FeCo4Cu3 (Pmmm) by DFT (PBEsol) => longest distance from Fe to its first shell of neighbours 2.500 Å
FePd8Cu2 (C2/m), ε_biax = -2% in the (001) plane by DFT (PBEsol) => longest distance from Fe to its first shell of neighbours 2.743 Å, strain normal to the (001) plane 2.204 %